Calculated properties

| Formula | Symmetry | System | Theory | Remark | Result |
|---|---|---|---|---|---|
| alpha-quartz SiO2 | P3221 | Au on Si's site, charge +1, spin 1, about C1 symmetry, nucleus: O with 2 Si at 1.60 to 1.62 Å, 4.21 Å from the atom with the most spin | r2SCAN on HSE06 geometries | in a test radical the isotropic part was over 25% off the all-electron value | isotropic part of the ¹⁷O hyperfine tensor -1.89 MHz; b(¹⁷O) in A∥ = a + 2b -4.30 MHz |
| alpha-Al2O3 | R-3c | interstitial N, charge +2, spin 1/2, about C1 symmetry, nucleus: O with 4 Al at 1.87 to 1.93 Å, 2.28 Å from the atom with the most spin | PBEsol on HSE06 geometries | a lower, rearranged state exists | isotropic part of the ¹⁷O hyperfine tensor -8.67 MHz; b(¹⁷O) in A∥ = a + 2b -7.67 MHz; local spin population from Voronoi analysis 0.043 electrons |